Calculated properties

Compound  Space group  Case  Functional  Remark  Result
trigonal Pd3Pt3GeSi2  P3, trigonal  -  LAK  -  density of states within about 0.4 eV of the Fermi energy 0.203 states/eV per atom
rhombohedral CuPt4Se8  R-3m, rhombohedral  neutral Cu-on-Se antisite (Cu_Se) (3-fold site), periodic cell with 26 atoms  DFT (r2SCAN)  -  density of states within about 0.4 eV of the Fermi energy 0.357 states/eV per atom
trigonal Hf2C  P-3m1, trigonal  -  vdW-DF2  -  density of states within about 0.4 eV of the Fermi energy 0.783 states/eV per atom
La2Ni2GeAs  P-6m2  -  r2SCAN-L  -  density of states within about 0.4 eV of the Fermi energy 0.695 states/eV per atom
cubic Mg4SrBa  F-43m, cubic  neutral Ba vacancy (V_Ba), periodic cell with 24 atoms  vdW-DF-cx  -  density of states within about 0.4 eV of the Fermi energy 0.825 states/eV per atom
Hf2TiMo3N6  P1  neutral Ti-on-Mo antisite (site 2 of 3), 36-atom cell  hybrid DFT (HSE06)  -  density of states within about 0.4 eV of the Fermi energy 0.219 states/eV per atom
monoclinic Mo5Nb6Ge  C2/m, monoclinic  W substituting for Mo (W_Mo) (site 3 of 3), 1 of 10 replaced  DFT (r2SCAN)  -  density of states within about 0.4 eV of the Fermi energy 0.588 states/eV per atom
orthorhombic Co2FeScSb2  Pmn2_1, orthorhombic  -  DFT (r2SCAN)  -  density of states within about 0.4 eV of the Fermi energy 0.460 states/eV per atom; spin polarization around the Fermi energy 42.64 %; shear modulus (VRH average) 63.85 GPa; Young's modulus E in the Hill approximation 162.9 GPa; largest on-site spin moment 3.086 Bohr magnetons; Poisson's ratio (Voigt–Reuss–Hill average) 0.275
ScZrSnC  P-6m2  neutral Sc-on-Zr antisite, 32-atom cell  DFT-PBEsol  -  density of states within about 0.4 eV of the Fermi energy 0.358 states/eV per atom
orthorhombic Os2LaB2  Fddd, orthorhombic  Ga substituting for B (Ga_B), 1 of 12 replaced  SCAN+rVV10  -  density of states within about 0.4 eV of the Fermi energy 0.435 states/eV per atom
tetragonal GaCa4P  P4/mmm, tetragonal  -  mBEEF  -  density of states within about 0.4 eV of the Fermi energy 0.386 states/eV per atom
tetragonal Ir4Ca3Si4  I-42m, tetragonal  -  hybrid DFT (HSE06)  -  density of states within about 0.4 eV of the Fermi energy 0.343 states/eV per atom
Sr3PdGa3  P-1  neutral Pd vacancy, 28-atom cell  r2SCAN+SOC  -  density of states within about 0.4 eV of the Fermi energy 0.660 states/eV per atom
rhombohedral MoMgF6  R-3, rhombohedral  -  TM  doubtful: the average over energy may be far from the value at the Fermi level itself, and can even change the other way  density of states within about 0.4 eV of the Fermi energy 0.502 states/eV per atom
Pb2TiNbO6  P4/mmm  Ru substituting for Ti, 1 in 4  rev-vdW-DF2  -  density of states within about 0.4 eV of the Fermi energy 0.179 states/eV per atom
tetragonal BiY2O2  I4/mmm, tetragonal  Hf substituting for Y (Hf_Y), 1 of 10 replaced  DFT-PBEsol  -  density of states within about 0.4 eV of the Fermi energy 0.131 states/eV per atom
orthorhombic WTiO4  Pnc2, orthorhombic  -  vdW-DF-cx  -  density of states within about 0.4 eV of the Fermi energy 0.650 states/eV per atom
monoclinic Mo3TaGe4Si4  Pm, monoclinic  -  BLYP  -  density of states within about 0.4 eV of the Fermi energy 0.229 states/eV per atom
tetragonal GaMnGe  P4/nmm, tetragonal  Sn substituting for Ga (Sn_Ga), 1 of 8 replaced  r2SCAN+rVV10  -  density of states within about 0.4 eV of the Fermi energy 0.442 states/eV per atom; spin polarization around the Fermi energy -26.57 %; largest on-site spin moment 3.439 Bohr magnetons
Au3InSnBi  R3  -  hybrid DFT (HSE06)  -  density of states within about 0.4 eV of the Fermi energy 0.362 states/eV per atom
AlB2-type tantalum diboride  P6/mmm, hexagonal  Sb substituting for Ta (Sb_Ta), doped with 4.17% antimony  DFT (r2SCAN)  -  density of states within about 0.4 eV of the Fermi energy 0.300 states/eV per atom
MoOI4  P1  -  mTASK  -  density of states within about 0.4 eV of the Fermi energy 0.398 states/eV per atom
BaNiGa2  Cmcm  Cu substituting for Ni, 1 in 8  hybrid DFT (HSE06)  -  density of states within about 0.4 eV of the Fermi energy 0.427 states/eV per atom
Ta17CuN18  R3m  -  vdW-DF-C09  -  density of states within about 0.4 eV of the Fermi energy 0.200 states/eV per atom